Computed values

compound	system	theory	remark	ΔE_B(O 1s, initial state) with respect to the pristine-film O average [eV]	O 1s binding energy shift in the initial-state approximation, relative to the same atom without the defect [eV]
amorphous phase of InGaZnO4 (3 K/ps quench)	O atom (bonded to 1 Ga and 2 Zn; 2.69 Å from the defect) at an O vacancy holding two H (charge 0; as two H on metals; the missing O was bonded to 2 In, 1 Ga and 1 Zn; nearest metals Ga at 1.7 Å, Zn at 2.0 Å, In at 2.2 Å, In at 2.6 Å and Zn at 3.3 Å)	DFT-r2SCAN	not checked against measurements; a learned potential made the glass; with the core hole its sign may differ	0.11	-0.03